r²SCAN run on orthorhombic lanthanum orthoborate finished: density = 5.30 g/cm^3, energy relative to the most stable decomposition products = -69 meV/atom, cohesive energy Ec = 7.07 eV/atom [measured: LaBO3 (high-temperature monoclinic, P21/m): density = 5.12 g/cm³ (X-ray density)]
r²SCAN run on tetragonal Ni3Sb (I4/mmm, no. 139) finished: magnetic moment per atom = 0.00 μ_B/atom
r2SCAN, of the electrons alone, at long wavelengths run on orthorhombic ILuTe (Pmmn, no. 59) finished: birefringence = 0.433, index of refraction (n) = 2.449
a calculation of effective masses (r2SCAN on HSE06's structure, without spin-orbit coupling) run on tetragonal InPSZn (P-42_1m, no. 113) finished: lowest hole effective mass in any crystal direction = 0.40 m0, largest principal effective mass of holes = 1.36 m0, vertical energy spacing from the valence band edge to the next band below = 0.00 eV, minimum interband spacing to the next-higher band over near-edge electron states = 1.01 eV, minimum splitting between the top two valence bands near the VBM = 0.00 eV, average effective mass of the heavier carrier (r2SCAN) = 0.52 m0
PBEsol run on Li2As (Fm-3m) finished: λL (clean limit) = 63 nm, clean-limit coherence length = 48 nm, Fermi-surface variation of the superconducting energy gap Δ = 24 %, Bc(0 K) = 77 mT
r2SCAN+rVV10 run on rhombohedral AgS2Y (R-3m, no. 166) (remark: without LO-TO splitting) finished: highest optical phonon frequency at Γ = 281 1/cm
r2SCAN+D3 run on α-antimony(III) bromide finished: magnetic moment per atom = 0.00 μ_B/atom
phonons alone in r2SCAN, at 300 K run on NbO-type tungsten mononitride finished: electron mean free path λ at 300 K (r2SCAN) = 6.6 nm